First-principles data

formula	space group	system	functional	remark	result
cubic In4As3P	#215	-	HSE06	-	calculated band gap 0.7 eV
monoclinic TlCd2O5B	#12	(221) surface plane	r2SCAN	may be polar	surface energy 0.7 J/m²
orthorhombic InAgRe2Ta2Ti2	#51	-	r2SCAN	-	volume 17 Å³ per atom
rhombohedral Ca3SrSe4	#166	-	HSE06	-	calculated band gap 2.9 eV